Calculated properties

K3VSi2O7 (Cmcm) by r2SCAN+U shifted to the HSE06 gap => refractive index at long wavelengths 1.66, electronic permittivity 2.76, refractive index at 589 nm 1.68, birefringence at long wavelengths 0.036, birefringence at 589 nm 0.043, Abbe number 47